Computed values

r²SCAN+rVV10 predicts that the 121Sb Mössbauer spectrum of La<sub>4</sub>SnSbN (Cmcm) has a chemical isomer shift of antimony with respect to InSb of 1.47 mm/s, an electric quadrupole interaction parameter eQV_zz for antimony of -2.17 mm/s, a main component V<sub>zz</sub> of the EFG tensor at Sb of 4.95 ×10²¹ V/m² and an EFG asymmetry parameter η at the Sb site of 0.59.
r2SCAN gives the 121Sb Mössbauer spectrum of Ba<sub>3</sub>ZnSb<sub>2</sub>O<sub>9</sub> (P-3m1) a chemical isomer shift of antimony with respect to InSb of 7.60 mm/s, an electric quadrupole interaction parameter eQV_zz for antimony of -2.26 mm/s, a main component V<sub>zz</sub> of the EFG tensor at Sb of 5.15 ×10²¹ V/m² and an EFG asymmetry parameter η at the Sb site of 0.00.
r2SCAN predicts that the 121Sb Mössbauer spectrum of Ni2SbTe (P-6m2) has a chemical isomer shift of antimony with respect to InSb of -0.51 mm/s, an electric quadrupole interaction parameter eQV_zz for antimony of -4.61 mm/s, a main component V<sub>zz</sub> of the EFG tensor at Sb of 10.5 ×10²¹ V/m² and an EFG asymmetry parameter η at the Sb site of 0.00.
r2SCAN gives the 121Sb Mössbauer spectrum of Fe<sub>2</sub>HfSb (Fm-3m) a chemical isomer shift of antimony with respect to InSb of 4.08 mm/s, an electric quadrupole interaction parameter eQV_zz for antimony of 0.85 mm/s, a main component V<sub>zz</sub> of the EFG tensor at Sb of -1.93 ×10²¹ V/m² and an EFG asymmetry parameter η at the Sb site of 0.00.